| compound | space group | case | functional | remark | ΔH_f [eV per atom] |
|---|---|---|---|---|---|
| Pb4SSe3 | C2/m, No. 12 | - | PBEsol | - | -0.54 |
| Mn5Fe2Ni3 | P4/mmm, No. 123 | - | PET-OMat-S (machine-learned potential) | - | 0.02 |
| Te2As2S | P-1, No. 2 | two-dimensional crystal, 1-layer-thick film | PET-OMat-S (machine-learned potential) | doubtful: it includes the strain energy of another functional's geometry | -0.01 |
| TmPtP | P-6m2, No. 187 | - | PET-OMat-S (machine-learned potential) | - | -1.34 |
| A15 Ti3Ir | - | - | rSCAN | doubtful: it includes the strain energy of another functional's geometry | -0.61 |
| SrCa3Rh | P-1, No. 2 | - | HSE06 | doubtful: it includes the strain energy of another functional's geometry | -0.23 |
| Mo12CoIr3 | Fm-3 | - | PET-OMat-S (machine-learned potential) | - | -0.07 |
| ZrTi2Ni4Ge4 | Imm2, No. 44 | - | PBEsol | - | -0.68 |